First-principles data

compound & case & functional & remark & result \\
\hline
(0 1 -1)/(-5 8 -3) asymmetric tilt grain boundary with a 38.2° misorientation about [111] in fcc Cu & - & r2SCAN & - & largest interstitial site radius, center to nearest nucleus 1.96 Å \\
Ga$_{2}$O$_{3}$ (amorphous) & Ga atom (bonded to 4 O; to 5 O without the defect; 3.21 Å from the defect) at an O vacancy (charge 0; the missing O was bonded to 3 Ga; nearest metals Ga at 1.7 Å, Ga at 1.9 Å, Ga at 3.1 Å, Ga at 3.2 Å and Ga at 3.7 Å) & r2SCAN & not checked against measurements; a learned potential made the glass; includes a lasting rearrangement of the glass; with the core hole its sign may differ & initial-state Ga 1s core-level binding energy shift relative to the Ga average in the defect-free film 0.70 eV; initial-state contribution to the Ga 1s binding energy shift, referenced to the same atom with no defect present 0.18 eV \\
unpassivated Ir(111) surface & reaction Cl* + H* → HCl (ligand's removal by adsorbed hydrogen; following HCl → Cl* + H*), lateral cell area of 1.02 nm² & r2SCAN+rVV10 & - & Bader charge of the reacting Cl atom at the transition state -0.30 e; Bader charge of the reacting H atom at the transition state 0.31 e \\
unsupported 8-cation-layer (101) slab cleaved from ferroelectric o-Hf$_{0.5}$Zr$_{0.5}$O$_{2}$ (Pca21) & polar axis c, Hf and Zr in alternate planes, at +3% biaxial strain, with 1 × (OH⁻ added on the positive face and H⁺ added on the negative face) per 39 Å² cell & r2SCAN+rVV10 & not checked against measurements; sensitive to the arrangement of H & vacuum level offset ΔE$_{vac}$ (positive polar face minus negative polar face) 1.65 eV; ionisation energy minus that of the adsorbate-free film (taken from the bulk valence band edge, mean of both sides) 0.24 eV \\
amorphous In-Zn-O with In:Zn = 1:1 & O atom (bonded to 2 In and 1 Zn; 2.69 Å from the defect) at interstitial H (charge -1; as H on metal; nearest metals Zn at 1.7 Å, Zn at 1.8 Å, In at 2.2 Å, Zn at 3.3 Å and Zn at 3.3 Å) & HSE06 on r2SCAN geometries & such values missed their lab check; a learned potential made the glass; usually not the lowest form at this charge; includes a lasting rearrangement of the glass & ¹⁷O quadrupolar coupling constant C_Q 4.97 MHz \\
NaCl-type GaN with Sc substituting 50% of the cations & relaxed lattice parameters and positions (zero stress), one Ga$_{24}$Sc$_{24}$N$_{48}$ SQS, no configurational averaging & HSE06 on r2SCAN+rVV10 geometries & not checked against measurements & VBO vs. wurtzite phase, anion-site alignment 0.76 eV; CBO with respect to the wurtzite phase (anion-aligned, positive if higher than in wurtzite) -0.31 eV \\
substitution of HF for H$_{2}$O in aqueous [TiF(OH)(H$_{2}$O)$_{4}$]²⁺ to form [TiF$_{2}$(H$_{2}$O)$_{4}$]²⁺ & - & r2SCAN-D4/SMD//B3LYP-D4 with 12 explicit outer waters & not checked against measurements, and ωB97M-V/SMD's mean absolute error on binding constants is 1.8 log units; a structure keeps a stray imaginary mode & common logarithm of the reaction equilibrium constant at 25 °C 0.7 \\
conversion of adsorbed AlCl2 and adsorbed CuI into adsorbed AlCl2I and adsorbed Cu on Al-terminated θ-CuAl2(001) & - & RPBE//rev-vdW-DF2 & the saddle is only one stage's, and another may be higher; DFT didn't follow the whole path & ΔE‡ from the separately adsorbed reactants 0.67 eV \\
Ti(OiPr)4 adsorbed on bare Ru(0001) & molecular adsorption, coverage 0.63 nm⁻² & vdW-DF2 & - & minimum O-Ru distance between adsorbate O and surface Ru 2.31 Å \\
cassiterite (O$_{2}$Sn) & Mn interstitial migration, path: the lowest for long-range travel along one line, charge +3 & HSE06 & the supercell may bias an open shell's anisotropy; not checked against measurements & dE_m/dε for in-plane biaxial strain, (001) plane (ε > 0 in tension) -52 meV/%; dE_m/dε (uniaxial stress ∥ [100], tensile ε > 0) -11 meV/% \\
amorphous SiOCN with 11% H (modelled as Si40O40N18C10H14) & reaction Si-N + H2 → Si-H + H-N of one molecule with one Si-N bond, at one 1.77 Å bond picked as typical, with the attacked Si bonded to 1 O, 2 N and 1 C, and the leaving N to 3 Si at angles of 107° and 122° to the bond & PBE0-D3(BJ) on r2SCAN+rVV10 geometries & the glass is a bond-switching model & calculated band gap at Γ of the host cell before the molecule is added 6.46 eV; calculated HOMO–LUMO gap of the reactant-complex cell at Γ 6.55 eV \\
bare Mo(110) following nitrogen adsorption, 3.6 × 10¹⁴ cm⁻² N added & A = 0.84 nm² per surface cell & r2SCAN+rVV10 & this method missed its lab check on level shifts & surface work function 5.03 eV; work function change upon surface modification 0.37 eV \\